Within r2SCAN+rVV10, the band of the bend of CH bonded to two C and Mg (mixed with the C-C stretch of CH bonded to two C and Mg; the highest in wavenumber of 4 such; 2 modes per cell) at the reacting site after the step O-SiMe3* + MgCp2 → O-Mg(C5H5)* + Si(C5H5)Me3 (earlier: SiMe3(NMe2) binds at O-H and loses NMe2 as HNMe2) on low-cristobalite SiO$_{2}$(101) (single-silanol coverage: 4.9 nm⁻²) (simulation cell of 1.6 nm²) (remark: not checked against measurements; the product may have lower forms) is found to have an out-of-plane IR intensity per cell of 1.6 km/mol.

The band of the bend of NH bonded to Hf and Si (mixed with the Si-N stretch of NH bonded to Hf and Si; Hf-N stretch of NH bonded to Hf and Si; one mode per cell) at the reacting site after the step N-H* + HfCl4 → N-HfCl3* + HCl on a-Si$_{3}$N$_{4}$ with NH$_{2}$ and NH surface densities of 4.3 and 4.3 nm⁻² (simulation cell of 1.2 nm²) was studied in GGA-PBEsol (remark: not checked against measurements; one small patch, and a learned potential made the glass; the product may have lower forms; rough, from few k-points), where its infrared band strength per cell, summed over the two in-plane axes equals 92 km/mol.